Calculated properties

cubic CdIrLi2 (F-43m, #216) by PBEsol => DOS within ~0.2 eV of EF 0.337 states/eV per atom, average band velocity magnitude at EF 5.484 10⁵ m/s, Voigt–Reuss–Hill shear modulus 21.90 GPa, VRH-averaged elastic modulus E 60.50 GPa, c11 91.13 GPa, c12 81.63 GPa
rutile WO2 (P42/mnm) by PW91 => DOS within ~0.2 eV of EF 0.250 states/eV per atom
trigonal ordered In0.5Al0.5As0.5Sb0.5 (P3m1, #156), -3% uniaxial strain along [11-20] by LDA => DOS within ~0.2 eV of EF 0.062 states/eV per atom, strain energy Es 5.728 meV atom⁻¹, uniaxial stress σ (positive in tension) -2.221 GPa
Rb (Im-3m), +3% uniaxial strain along [001] by RPBE => DOS within ~0.2 eV of EF 0.927 states/eV per atom, average band velocity magnitude at EF 7.400 10⁵ m/s, strain energy Es -0.495 meV atom⁻¹, uniaxial stress σ (positive in tension) -0.023 GPa
hexagonal InAu4Ge (P-6m2, #187) by PBEsol => DOS within ~0.2 eV of EF 0.325 states/eV per atom
orthorhombic CuSr2O3 (Immm, #71), +1.5% uniaxial strain along [010] by r2SCAN => DOS within ~0.2 eV of EF 0.115 states/eV per atom, strain energy Es 1.605 meV atom⁻¹, uniaxial stress σ (positive in tension) 2.466 GPa
hcp Cu, -1% biaxial strain in the (0001) plane by PBE => DOS within ~0.2 eV of EF 0.324 states/eV per atom, average band velocity magnitude at EF 10.06 10⁵ m/s, strain energy Es 2.507 meV atom⁻¹, avg. in-plane stress (+ = tension) -3.666 GPa
zincblende BiGa, +0.8% uniaxial strain along [001] by r2SCAN (remark: doubtful: the k-mesh, or the interpolation on it, may be too coarse) => DOS within ~0.2 eV of EF 0.066 states/eV per atom